An oxygen interstitial adjacent to hafnium incorporated on the aluminum sublattice in corundum (Al2O3) (defect charge -1, C1 point symmetry) was studied in DFT (r2SCAN), where its average O–Al bond length (2 bonds of the defect O, 80-site supercell, single k-point) equals 1.898 Å and its net integrated spin magnetization equals 0 μ_B.